Computed values

compound  system  method  remark  result
amorphous HfO2 with 6.7 OH per nm²  reaction [C8H11O2Si]* + HfCp(NMe2)3 → NMe2* + [C8H11O2Si]Hf(C5H5)(NMe2)2* (HfCp(NMe2)3 = (cyclopentadienyl)tris(dimethylamido)hafnium) at a full inhibitor layer of trimethoxy(phenyl)silane (bound by SiPh(OMe)3 + H* → SiC8H11O2* + CH4O; 2.5 per nm²), 1.19 nm² cell, gas at 10 Pa  transition-state theory on rev-vdW-DF2//r2SCAN+rVV10  not checked against measurements; from a constrained structure, not a true saddle; one patch of a glass that a learned potential made; with estimated vibrations  Arrhenius activation energy for reaction from the adsorbed state (250 °C) 4.23 eV; log10[k(250 °C)/s⁻¹] for the adsorbed precursor state reacting -32.7; log10 of the reaction probability per surface collision at 250 °C -45.9
bare Ru(0001)  reaction Hf(NMe2)4 → Hf(NMe2)3* + NMe2* (Hf(NMe2)4 = tetrakis(dimethylamido)hafnium) at a full inhibitor layer of 1-octanethiol (bound by OctSH → C8H17S* + ½ H2; 5.7 per nm²), less one molecule per cell,, 1.57 nm² cell  optB88-vdW//r2SCAN+rVV10  not checked against measurements; from a constrained structure, not a true saddle; the inhibitors move aside, over an unknown barrier; the reference layer relaxed to a lower form  ΔETS (vs. separated reactants) 4.88 eV; reaction barrier from the adsorbed state 5.72 eV; change in transition-state energy due to the inhibitor (inhibited − uninhibited, most favorable site on each) 7.44 eV
clean (100) surface of TiN  reaction Ir(acac)3 → IrC5H7O2* + C5H7O2* + C5H7O2* (in which further bonds part too; Ir(acac)3 = tris(acetylacetonato)iridium), 1.78 nm² surface unit cell, gas-phase pressure of 10 Pa  transition-state theory on rev-vdW-DF2//r2SCAN+rVV10  this method missed its lab check on sticking probabilities; a structure isn't fully relaxed; other bonds change too  decadic logarithm of the reverse reaction rate constant, k in s⁻¹, at 250 °C -8.2
SiOCH, modeled as methylated amorphous SiO2 with 2.8 Si-CH3 and 1.4 OH per nm²  bis(cyclopentadienyl)nickel adsorbed, 1.45 nm² surface unit cell, gas-phase pressure of 10 Pa  transition-state theory on optB88-vdW//r2SCAN+rVV10  not checked against measurements; one patch of a glass that a learned potential made; the slab may have a lower form  log10 of the equilibrium fractional coverage of the molecular (non-dissociated) precursor state at 250 °C, ignoring its reactions -5.7
(2×1)-O/W(110) with 1/2 ML of O at 3-fold sites  RuO4 adsorbed, surface cell area 1.13 nm²  transition-state theory on rev-vdW-DF2//r2SCAN+rVV10  not checked against measurements; a bond of the adsorbed molecule is much longer than in the gas; includes a rearrangement of the surface  activation energy for molecular desorption from the Arrhenius equation at 250 °C 6.41 eV; lg(k_des/s⁻¹), molecular desorption, T = 150 °C -58.9; lg(k_des/s⁻¹), molecular desorption, T = 250 °C -44.2; lg(k_des/s⁻¹), molecular desorption, T = 350 °C -34.3; lg(k_des/s⁻¹), molecular desorption, T = 450 °C -27.2
clean Cu(111) surface  reaction Ru(EtCp)2 → C14H17Ru* + H* (by C-H scission; Ru(EtCp)2 = bis(ethylcyclopentadienyl)ruthenium) at a full inhibitor layer of 1-hexene (bound by BuCHCH2 → C6H11* + ½ H2; 2.7 per nm²), 1.48 nm² surface unit cell, gas-phase pressure of 10 Pa  transition-state theory on optB88-vdW//r2SCAN+rVV10  not checked against measurements; an unconfirmed saddle; assumes that the H is carried off; with estimated vibrations  log10 of the net turnover frequency in s⁻¹ at 150 °C, neglecting competing reactions -6.8; log10 of the net turnover frequency in s⁻¹ at 250 °C, neglecting competing reactions -5.6; log10 of the net turnover frequency in s⁻¹ at 350 °C, neglecting competing reactions -4.8
β-Si3N4(0001) with 6.0 OH and 6.0 NH per nm², carrying the product of O-H* + MoCp2H2 → O-MoH(C5H5)2* + H2  reaction MoH(C5H5)2* + H2 → MoH2(C5H5)2* + H* (with that H on an atom that held the fragment, and then MoC10H12 leaves to the gas), 1.50 nm² cell, gas at 10 Pa  transition-state theory on r2SCAN+rVV10  not checked against measurements; the slab has a lower form  log10[k_des(product) (s⁻¹)] at 250 °C 10.6; log10 of the reaction probability per surface collision at 250 °C -15.8